{"compound": "(100)-oriented MgZnO2 surface", "space_group": "#65", "system": "11.6 Å film", "method": "rigid-ion Morse (force field)", "surface energy [J/m²]": 2.90}
{"compound": "(001)-oriented ZnWO4 surface", "space_group": "#13", "system": "7.4 Å film", "method": "PET-OMAD-S (machine-learned potential)", "surface energy [J/m²]": 1.16}
{"compound": "(111)-oriented Cd surface", "space_group": "#225", "system": "12.6 Å film", "method": "DFT-PBEsol", "remark": "doubtful", "surface energy [J/m²]": 0.46, "experiment": "Cd (phase not stated): mean surface energy 0.675 J/m² (563 to 573 K)"}
{"compound": "(001)-oriented Ga2Al2GeO8 surface", "space_group": "#12", "system": "7.6 Å film", "method": "MS2", "remark": "doubtful: it includes the strain energy of another functional's geometry", "surface energy [J/m²]": 1.32}
{"compound": "(11-20)-oriented CoFe surface", "space_group": "#166", "system": "8.9 Å film", "method": "DFT-PBE", "surface energy [J/m²]": 2.35}
{"compound": "(010)-oriented NbW surface", "space_group": "#65", "system": "20.5 Å film", "method": "WC", "remark": "doubtful: it includes the strain energy of another functional's geometry", "surface energy [J/m²]": 2.92}
{"compound": "(100)-oriented SrCu2Sb2 surface", "space_group": "#129", "system": "6.8 Å film", "method": "PET-OMat-S (machine-learned potential)", "surface energy [J/m²]": 0.51}
{"compound": "MgPt2Al", "space_group": "P21", "system": "(001) surface, 10.0 Å film", "method": "rev-vdW-DF2", "remark": "doubtful: it includes the strain energy of another functional's geometry", "surface energy [J/m²]": 1.35}
{"compound": "(110)-oriented B2 NiAl surface", "system": "10.1 Å film", "method": "DFT-PBEsol", "surface energy [J/m²]": 1.83}
{"compound": "(11-20)-oriented InBPAs surface", "space_group": "#156", "system": "3.7 Å film", "method": "DFT-r2SCAN", "remark": "doubtful: it includes the strain energy of another functional's geometry", "surface energy [J/m²]": 0.28}
{"compound": "(110)-oriented Li2AuGa surface", "space_group": "#216", "system": "8.7 Å film", "method": "DFT-r2SCAN", "remark": "doubtful: it includes the strain energy of another functional's geometry", "surface energy [J/m²]": 0.86}
{"compound": "(10-10)-oriented YAl2N3 surface", "space_group": "#164", "system": "10.8 Å film", "method": "DFT-r2SCAN", "remark": "doubtful: it includes the strain energy of another functional's geometry", "surface energy [J/m²]": 2.60}
{"compound": "(001)-oriented Mn2AlSb surface", "space_group": "#4", "system": "14.8 Å film", "method": "DFT-PBE", "surface energy [J/m²]": 1.00}
{"compound": "Pt3Au2Ag", "space_group": "Amm2", "system": "(010) surface, 6.9 Å film", "method": "PET-OMAD-S (machine-learned potential)", "surface energy [J/m²]": 1.64}
{"compound": "TaW2N3", "space_group": "P-6m2", "system": "(11-20) surface, 8.7 Å film", "method": "PET-OMat-S (machine-learned potential)", "surface energy [J/m²]": 1.87}
{"compound": "(10-10)-oriented anti-NiAs-type RhB surface", "system": "11.6 Å film", "method": "MACE-MPA-0 (machine-learned potential)", "surface energy [J/m²]": 2.62}